monoclinic Re2W5(110) surface (#12), d_slab = 4.3 Å; DFT (PBEsol); E_vac − EF 4.67 eV
mitrofanovite Pt3Te4(10-11) surface (#166), d_slab = 10.4 Å; DFT (PBE); E_vac − EF 4.82 eV
tetragonal Al4Co3Ru(110) surface (#123), d_slab = 10.1 Å; DFT (PBEsol); E_vac − EF 4.93 eV
FeB-type TiSi(100) surface, d_slab = 6.5 Å; DFT (PBE); E_vac − EF 2.95 eV
Al2CuMg, (001) slab, around 14 angstroms thick, outermost aluminum swapped out for germanium; DFT (PBE); E_vac − EF 4.52 eV
orthorhombic CoFe2(001) surface (#69), d_slab = 18.1 Å; DFT (PBE); E_vac − EF 4.75 eV
B2 YAu (Pm-3m), (110) surface, 7.6 Å film; DFT (PBE); E_vac − EF 3.28 eV
monoclinic FeC2N2S2 (#12), 2D sheet, 1-layer slab; rev-vdW-DF2; E_vac − EF 5.27 eV
corundum-type Ti2O3 (R-3c), (0001) surface, 7.0 Å film; DFT (PBE); E_vac − EF 3.18 eV [experiment: Ti2O3 (R-3c): work function = 3.9 eV (single crystal, (10-12) face, UHV cleaved)]
CoNi2 (C2/m), (100) surface, 18.0 Å film; DFT (PBEsol); E_vac − EF 5.21 eV
L12 InLa3(111) surface (#221), d_slab = 14.7 Å; r2SCAN meta-GGA; E_vac − EF 3.05 eV
alpha-Hf(10-10) surface, d_slab = 11.1 Å; DFT (PBE); E_vac − EF 3.90 eV [experiment: Hf (P63/mmc): work function = 3.9 eV (commercially pure, 0.2-3% Zr)]